First-principles data

Within HSE06 + transition-state theory with r²SCAN prefactors, interstitial H in amorphous In-Sn-Zn oxide (In:Sn:Zn = 1:1:1) (mean over sites) (remark: a learned potential made the glass; not checked against measurements; in r2SCAN it would probably ionise first at some sites; a larger cell would probably lower r2SCAN's barrier at some sites) is found to have a log10 of the lowest-barrier hop's rate per second (charge -1, H moves among the metals, at 100 °C) of 0.5, a log10 of the lowest-barrier hop's rate per second (charge -1, H moves among the metals, at 250 °C) of 4.2 and a log10 of the lowest-barrier hop's rate per second (charge -1, H moves among the metals, at 400 °C) of 6.3.
an adsorbed Ta monomer on Ir(111) stretched biaxially by 1.5% was studied in PBEsol (remark: not checked against measurements), where its hopping diffusion barrier in the easiest direction equals 0.597 eV.
α-In$_2$Se$_3$-prototype In$_2$S$_3$ bilayer (top layer fourfold side down, bottom layer fourfold side up) sliding from AcBbA BcCaB to AcBbA CaAbC (+2% in-plane biaxial strain, sites labeled bottom to top, uppercase for anions and lowercase for cations) was studied in r²SCAN+rVV10 (remark: not checked against measurements; a layer's own planes slip at some shifts, so it may keep its form only by symmetry), where its lattice constant (fixed at the lone layer's with this strain) equals 3.945 Å, its change in the electrostatic potential step (vacuum above minus below) equals -76.6 mV, its switchable 2D polarization (half the magnitude of the change in the vertical dipole per area) equals 0.339 pC/m, its interlayer binding energy equals 15.51 meV/Å² and its peak interlayer shear stress equals 393 MPa.
Within HSE06 ΔSCF on r²SCAN geometries, the metal atom (of those within 4 Å) whose 1s level changes most at an O vacancy (charge +2) in amorphous mixed oxide of indium, gallium and zinc in the atomic proportions 1:1:4 (remark: not checked against measurements; a learned potential made the glass; without the cell's charged background, about 0.2 eV higher per unit of positive charge; some sites include a lasting rearrangement of the glass) is found to have a core-level In 3d binding-energy shift (relative to its element's mean in the defect-free film, mean over 6 sites where that is In) of 0.50 eV, a core-level In 3d binding-energy shift (relative to its element's mean in the defect-free film, lowest of 6 sites where that is In) of 0.27 eV, a core-level In 3d binding-energy shift (relative to its element's mean in the defect-free film, highest of 6 sites where that is In) of 0.72 eV, a core-level Zn 2p binding-energy shift (relative to its element's mean in the defect-free film, mean over 17 sites where that is Zn) of 0.76 eV, a core-level Zn 2p binding-energy shift (relative to its element's mean in the defect-free film, lowest of 17 sites where that is Zn) of -0.16 eV and a core-level Zn 2p binding-energy shift (relative to its element's mean in the defect-free film, highest of 17 sites where that is Zn) of 1.20 eV.